Computed values

DD-PBE0 on HSE06 geometries gives a hafnium–zinc defect pair (Hf_Al–Zn_Al) in 2H-aluminum nitride (charge -1, spin 1/2, about Cs symmetry, nucleus: Al with 4 N at 1.89 to 1.93 Å, 2.99 Å from the atom with the most spin, mean of 2 alike) a quadrupole coupling constant CQ(²⁷Al) of -1.42 MHz and a net spin within the atom's Voronoi cell of 0.121 electrons.